Simulation summary

* Co1 Fe1 Sm1 (#74): r²SCAN (remark: 44% if the elements aren't told apart) area fraction of the dominant facet family in the Wulff shape 29 %
* Co4 La3 Si4 (#71): r²SCAN net magnetic moment μ 0.00 Bohr magnetons per atom
* Pb2 Rb2 Te3 (#62): r²SCAN+rVV10 density 5.75 g/cm^3, ΔE vs. competing phases 25 meV atom⁻¹, crystal binding energy relative to isolated atoms 2.98 eV per atom
* rhombohedral Sb₂Te₃ (#166), neutral V_Te defect, under tellurium-rich conditions: r²SCAN+rVV10 formation energy 1.60 eV
* Bi1 O2 Y2 (#139): GGA-PBEsol E_form -2.78 eV per atom
* C2 Ca1 N2 O2 (#161): HSE theoretical minimum direct band gap 5.15 eV
* CaGeO₃ wollastonite: HSE theoretical band-gap energy 5.42 eV
* Li2 P2 Sr1 (#139): HSE theoretical minimum direct band gap 1.38 eV, theoretical Eg^SOC 0.61 eV